Calculated properties

With optPBE-vdW, we obtain for a (1 0 0)-oriented surface of W2Ti2CN (I-4m2) (6.3 Å film) a density of electronic states g(E) within roughly 0.2 eV on either side of the Fermi level of 0.704 states/eV per atom. With vdW-DF-cx, we obtain for PdGeSe4 (P2/m) a density of electronic states g(E) within roughly 0.2 eV on either side of the Fermi level of 0.315 states/eV per atom. With hybrid DFT (HSE06), we obtain for a (10-10)-oriented surface of InRhLa (P-62m) (13.1 Å film) a density of electronic states g(E) within roughly 0.2 eV on either side of the Fermi level of 0.561 states/eV per atom. Calculations on V3Se4 (C2/m) with DFT (LDA) (remark: not the ground state) yield a density of electronic states g(E) within roughly 0.2 eV on either side of the Fermi level of 0.562 states/eV per atom, a spin polarisation of the electronic states near the Fermi level of 11.24 % and a largest on-site spin moment of 1.673 μ_B. With AM05, we obtain for a (10-10)-oriented surface of Pd3Ti3Ge2Si (P-62m) (5.7 Å film) a density of electronic states g(E) within roughly 0.2 eV on either side of the Fermi level of 1.103 states/eV per atom. With BEEF-vdW, we obtain for a (0001) film of Ni3Ta (about 13 Å thick, with Fe for the outermost Ni) a density of electronic states g(E) within roughly 0.2 eV on either side of the Fermi level of 0.714 states/eV per atom, a spin polarisation of the electronic states near the Fermi level of -41.29 % and a largest on-site spin moment of 1.799 μ_B. With optB88-vdW, we obtain for a (0 1 0)-oriented surface of AuSc4Se3 (P2/c) (7.7 Å film) a density of electronic states g(E) within roughly 0.2 eV on either side of the Fermi level of 1.074 states/eV per atom. With HSE12s, we obtain for Pt3Sn (P63/mmc) a density of electronic states g(E) within roughly 0.2 eV on either side of the Fermi level of 0.340 states/eV per atom.